## SrFe2O3(OH)2·9H2O (P-1)
r2SCAN+rVV10 results
calculated minimum vertical gap between the valence and conduction bands: 2.57 eV

## Mn5PdPt4 (C2/m), (100) surface
r2SCAN results
work function φ: 4.4 eV

## Sc2SbTe5 (P2/m)
r2SCAN+rVV10 results
maximum local magnetic moment: 0.32 μB
volume magnetization μ0M: 0.00 T

## Na4O12OsSn2V (P-1)
r2SCAN results
remark: the magnetic order is undecided
maximum local magnetic moment: 0.41 μB
volume magnetization μ0M: 0.05 T
energy by which FM order is favored over the best competing order: 0.0 meV per magnetic atom

## BAsO3Se (P-1)
r2SCAN+rVV10 results
atomic volume: 15 Å3/atom

## CoHg2MgTe4 (I-42m)
r2SCAN results
maximum local magnetic moment: 2.33 μB
volume magnetization μ0M: 0.00 T
energy by which FM order is favored over the best competing order: -24 meV per magnetic atom

## BeBH4 (C2/m)
HSE06 results
calculated minimum vertical gap between the valence and conduction bands: 5.51 eV

## RuPd3P5 (Pc)
r2SCAN+rVV10 results
ΔE vs. competing phases: 70 meV atom⁻¹
Fermi-level density of states: 0.22 per eV per atom

## Y4N3 (I4/mmm)
r2SCAN results
mass density: 5.56 g/cm3
cohesive energy (E_coh): 6.02 eV per atom
Fermi-level density of states: 0.292 per eV per atom

## CaMnP2Zn (P21/c)
r2SCAN results
maximum local magnetic moment: 3.84 μB
volume magnetization μ0M: 0.00 T
energy by which FM order is favored over the best competing order: -261.2 meV per magnetic atom

## Ag3Ge3Sc2 (Pmmn)
r2SCAN results
total magnetic moment per atom: 0.0 μB/atom

## Co5Ni3 (Pm-3m)
r2SCAN results
formation energy per atom: 0.0 eV per atom

## Ta4Ge (P21/c)
r2SCAN results
total magnetic moment per atom: 0.0 μB/atom

## In3Lu2P5 (Pm), without spin polarization
r2SCAN+rVV10 results
calculated band gap Eg: 0.0 eV

## LiMoO4Si (Pnma)
r2SCAN+U results
mass density: 4.32 g/cm3
ΔE vs. competing phases: -1 meV atom⁻¹

## N4RhSr (Fmmm)
r2SCAN results
mass density: 4.87 g/cm3
cohesive energy (E_coh): 4.71 eV per atom
Fermi-level density of states: 0.027 per eV per atom

## Ag7Ti (Fm-3m)
r2SCAN results
remark: the magnetic order is undecided
maximum local magnetic moment: 1.59 μB
volume magnetization μ0M: 0.00 T
magnitude of the spin polarization at the Fermi level: 0.00 %
energy by which FM order is favored over the best competing order: 0.0 meV per magnetic atom

## Ba4Ge29Zn5 (F-43m)
r2SCAN results
maximum local magnetic moment: 0.19 μB
volume magnetization μ0M: 0.02 T
magnitude of the spin polarization at the Fermi level: 26 %

## Li2O (lithium oxide) (P-62m), (10-10) surface
r2SCAN results
ionization potential (IP): 2.5 eV

## F8NbNi (Cmmm)
r2SCAN+U+rVV10 results
layer exfoliation energy: 27.5 meV Å⁻²

## O5RuV (C2/c)
r2SCAN+rVV10 results
maximum local magnetic moment: 1.15 μB
volume magnetization μ0M: 0.00 T
energy by which FM order is favored over the best competing order: -177 meV per magnetic atom

## SiSn2 (P21/c)
r2SCAN results
formation energy per atom: 0.0 eV per atom

## Br10CoPr6 (P-1)
r2SCAN+rVV10 results
K0: 19 GPa

## AsBaCs (F-43m), (110) surface
r2SCAN results
ionization potential (IP): 2.4 eV